First-principles data

gaseous ZrCl(OEt), name: chloro(ethoxo)zirconium; binary-encounter-Bethe (BEB) theory on Hartree-Fock orbitals with an ωB97M-V threshold (remark: not checked against measurements; its ionization threshold is unsure; a ground state's spin is unsure); total ionisation cross section σ_ion for 8 eV electrons: 0.424 Å²; total ionisation cross section σ_ion for 10 eV electrons: 1.16 Å²; total ionisation cross section σ_ion for 12 eV electrons: 1.76 Å²
amorphous AlN with one added Sr atom, charge +2, Fermi level at mid-gap, mean over cells' lowest sites; HSE06 on r²SCAN geometries (remark: not checked against measurements; a learned potential made the glass; the glass settled further in some cells); incorporation energy relative to an isolated Sr atom: -1.71 eV
Si3H8* → SiH3SiH2* + SiH3* over CoSi(100) terminated by Co and Si, Cl precoverage 8.5 nm⁻², 1.17 nm² cell; rev-vdW-DF2 (remark: this method missed its lab check on clean surfaces' barriers; the surface itself rearranges; it may split as it lands; no saddle, and the path may rise further); E_max(proposed path) − E(adsorbed reactant): 2.71 eV
(111) face of bare iridium, ordered monolayer of the phosphonic acid C10H6F17O3P (R-PO(OH)2 → RPO3H* + ½ H2, R = 1H,1H,2H,2H-perfluorodecyl); rev-vdW-DF2 (remark: not checked against measurements; a thicker slab probably binds a little more strongly; a small difference, which magnifies errors); reaction energy ΔE_r per molecule inserted into the monolayer (from 2.24 to 2.62 molecules/nm², negative if downhill): -2.0 eV; reaction energy ΔE_r per molecule inserted into the monolayer (from 2.62 to 3.14 molecules/nm², negative if downhill): -3.0 eV